First-principles data

NiSi2(111)/single-layer MoS2 by r2SCAN+rVV10 with HSE06 band edges (remark: this method failed a lab check: a barrier's change between two contacts, against spectra) => electron barrier 0.531 eV, hole barrier 1.547 eV
Ta on a H-terminated diamond(001) substrate by r2SCAN with HSE06 band edges (remark: this method failed its lab check) => electron barrier 4.64 eV, hole barrier 0.65 eV
BaO-ended cubic perovskite-type BaTiO3(001)/TiAl(101) interface by r2SCAN+rVV10 with HSE06 band edges (remark: the interface didn't stay intact) => electron barrier 0.14 eV
orthorhombic Ni2Si(001) on ferroelectric orthorhombic HfO2(110) by r2SCAN+rVV10 with HSE06 band edges (remark: this method failed a lab check: a barrier's change between two metals on one substrate) => electron barrier 1.79 eV, hole barrier 4.25 eV
orthorhombic Pd3B(001) on cubic GaP(110) by r2SCAN+rVV10 with HSE06 band edges (remark: this method failed a lab check: a barrier's change between two metals on one substrate) => electron barrier 1.44 eV, hole barrier 0.77 eV
hexagonal Cr2AlC(0001) on orthorhombic BaBr2(001) by r2SCAN+rVV10 with HSE06 band edges (remark: this method failed a lab check: a barrier's change between two metals on one substrate) => electron barrier 1.22 eV, hole barrier 3.97 eV
SrO-ended cubic perovskite-type SrTiO3(001)/Co(0001) interface by r2SCAN+rVV10 with HSE06 band edges => electron barrier 0.66 eV
Cmcm HfGe2(010) on R3m MoS2(0001) by r2SCAN+rVV10 with HSE06 band edges (remark: this method failed a lab check: a barrier's change between two metals on one substrate) => electron barrier 0.40 eV, hole barrier 1.01 eV